{"compound": "MoCrAs4", "space_group": "Cm, no. 8", "method": "r²SCAN", "mean separation ⟨d⟩ between arsenic and its 6 closest neighbors [Å]": 2.618}
{"compound": "Te4Bi3AsCl4", "space_group": "Cm, no. 8", "method": "HSE06+D3", "mean separation ⟨d⟩ between arsenic and its 6 closest neighbors [Å]": 2.892, "mean separation ⟨d⟩ between bismuth and its 6 closest neighbors [Å]": 2.964}
{"compound": "Ca3Hg2As4", "space_group": "C2/m, no. 12", "method": "r²SCAN", "mean separation ⟨d⟩ between arsenic and its 6 closest neighbors [Å]": 2.914}
{"compound": "Sc12SbAsSe10", "space_group": "C2/m, no. 12", "method": "r²SCAN", "mean separation ⟨d⟩ between arsenic and its 6 closest neighbors [Å]": 2.656, "mean separation ⟨d⟩ between antimony and its 6 closest neighbors [Å]": 2.842}